Computed values

Within optB88-vdW//rev-vdW-DF2, the splitting of surface-bound MoO2(NH3)Br into surface-bound MoO2(NH3) and one bromine adatom on the (001) face of beta-Mo2N terminated by molybdenum and nitrogen (remark: the same calculation in rev-vdW-DF2 missed its lab check; the barrier may be too low, as DFT didn't follow the whole path) is found to have an activation energy (Ea) relative to the adsorbed reactant state of 0.30 eV. carbon at the Σ5 (001) twist grain boundary in face-centered cubic rhodium (0.72 nm² per solute atom) was studied in DFT (PBEsol) (remark: the same calculation in r2SCAN missed its lab check), where its minimum segregation energy over all sites, relative to an interstitial site in bulk Rh (negative if bound) equals -0.63 eV. Within RPBE, V_Al in intermetallic CuAl [C2/m] (angle between the a and c axes of 125°) (remark: not checked against measurements; its lowest form is Cu vacancy plus Cu on Al's site) is found to have a pair binding energy (energy cost of separating the pair) for Cu vacancy and Cu on Al's site of -0.02 eV. the gas-phase reaction In(NMe2)2 → In(NMe2) + NMe2 was studied in PBE0-D3(BJ), where its In-L bond length in the reactant (L = leaving ligand, bound through N) equals 2.110 Å, its total Wiberg-Mayer bond index to the leaving ligand equals 0.89, its relaxed stretching force constant of the bond being broken equals 100 N/m, its Q_Bader(L), L = leaving ligand, reactant geometry equals -0.44 e and its electronic dissociation energy to frozen fragments equals 80 kJ mol⁻¹.